Computed values

Within r2SCAN, SrCu3SbO5 [Pmmm, #47] is found to have a density of 5.70 g/cm³, an energy above competing phases of 190 meV/atom and a cohesive energy of 4.35 eV/atom. Ni2InAlO5 [C2/m, #12] was studied in r2SCAN+U, where its density equals 5.89 g/cm³ and its energy above competing phases equals 49 meV/atom. Within r2SCAN, YNiBi [P4/nmm, #129] is found to have a net magnetic moment of 0.00 μB/atom. SrAlSbO4 [P-1, #2] was studied in r2SCAN, where its density equals 4.79 g/cm³, its energy above competing phases equals 42 meV/atom and its cohesive energy equals 5.39 eV/atom. Within r2SCAN+U+rVV10, Bi2FeO5 [P2_1, #4] is found to have a density of 8.74 g/cm³ and an energy above competing phases of 45 meV/atom. Within r2SCAN, Ag2CdSnTe4 [P-42m, #111] is found to have a volume of 34.0 Å³/atom. Sr2MnOS3 [P2, #3] was studied in r2SCAN, where its volume equals 21.4 Å³/atom. Within r2SCAN, ScGa3O6 [P2/m] is found to have a theoretical band gap of 3.07 eV.